* Ca3Y7Ge6 (space group P312): r2SCAN E_form -0.87 eV atom⁻¹
* Nb2Se (space group C2/m), He interstitial: r2SCAN binding energy for single-He insertion -0.77 eV, effective volume of one added helium atom 5.8 Å^3, difference in total cell magnetic moment (with minus without one interstitial He atom) 0.00 μB
* BeCd4S5 (space group I-4): r2SCAN shallow-donor binding energy in the hydrogenic effective-mass approximation 35.2 meV, effective Bohr radius of a hydrogenic donor 22.4 angstrom, static permittivity ε_s in the screened Coulomb potential of a point charge 9.1
* In2Zn7As2Se7 (space group F222): r2SCAN ρ 5.33 g/cm³, energy relative to the most stable decomposition products 30 meV atom⁻¹, cohesive energy E_c 2.86 eV atom⁻¹
* Cu2CaBa2Si2 (space group P-3m1): r2SCAN+rVV10 ρ 4.17 g/cm³, energy relative to the most stable decomposition products 51 meV atom⁻¹, cohesive energy E_c 3.87 eV atom⁻¹, electronic density of states at the Fermi level N(E_F) 0.58 per eV per atom
* RhGa3O6 (space group P21/m): r2SCAN net magnetic moment μ 0.00 Bohr magnetons per atom
* (10-12)-oriented GaCo3Hf2 surface (space group P63/mmc): RPBE DFT (RPBE) adsorption energy for N* -1.15 eV
* (100)-oriented SnZr3O8 surface (space group P-43m): r2SCAN surface formation energy 1.56 J/m^2
* Ac2FeGaO6 (space group C2/m): HSE06 theoretical direct gap E_g^dir 3.32 eV, ρ 9.02 g/cm³, energy relative to the most stable decomposition products 7 meV atom⁻¹
* In2ZnSe4 (space group Fd-3m): r2SCAN+rVV10 theoretical E_gap 0.81 eV [expt.: In2ZnSe4 (defect chalcopyrite, I-4): band gap = 1.82 eV (photoelectric)]
* NbMo6S8 (space group P-1): r2SCAN (remark: the magnetic order is undecided) net magnetic moment μ 0.07 Bohr magnetons per atom
* Li2Mo3Te4 (space group R3): r2SCAN+rVV10 ρ 6.58 g/cm³, energy relative to the most stable decomposition products 54 meV atom⁻¹, cohesive energy E_c 4.00 eV atom⁻¹
* Zr3CN2 (space group I4/mmm): r2SCAN ρ 7.00 g/cm³, energy relative to the most stable decomposition products 8 meV atom⁻¹, cohesive energy E_c 7.38 eV atom⁻¹, electronic density of states at the Fermi level N(E_F) 0.26 per eV per atom
* YAlO3 (space group Pbcm): r2SCANh theoretical E_gap 6.83 eV
* ordered Cd0.5Zn0.5P2 (space group C2221): r2SCAN+rVV10 net magnetic moment μ 0.00 Bohr magnetons per atom
* Mg3Pt5B (space group Pmc21), (010) surface: r2SCAN surface formation energy 1.55 J/m^2
* BeMgCsClF4 (space group R3m): HSE06 cell volume per atom 16.2 Å3/atom
* Ga2Fe2YB (space group P4/mmm): r2SCAN ρ 6.67 g/cm³, energy relative to the most stable decomposition products 124 meV atom⁻¹, cohesive energy E_c 4.60 eV atom⁻¹, electronic density of states at the Fermi level N(E_F) 0.39 per eV per atom
* Au2InAl2Sn (space group Cmc21): r2SCAN net magnetic moment μ 0.00 Bohr magnetons per atom
* Pb2Ir3Fe3Mn2Ti8 (space group I4/mmm): r2SCAN B_0 111 GPa
* NbO (space group Pm-3m), He interstitial: r2SCAN (remark: in a cell of 12 atoms) binding energy for single-He insertion -1.09 eV, effective volume of one added helium atom 1.7 Å^3
* WTa2C2 (space group Pnma), single oxygen impurity atom: r2SCAN enthalpy of solution of O substituting for C -2.16 eV, heat of solution of oxygen on the carbon sublattice at the solubility limit 1.76 eV, volume change per O atom substituting for C -0.5 Å^3
* YHfBe2Si2 (space group P-3m1): r2SCAN ρ 6.04 g/cm³, energy relative to the most stable decomposition products 8 meV atom⁻¹, cohesive energy E_c 5.26 eV atom⁻¹, electronic density of states at the Fermi level N(E_F) 0.28 per eV per atom
* AlGaIn2O6 (space group Pna21): r2SCAN cell volume per atom 11.7 Å3/atom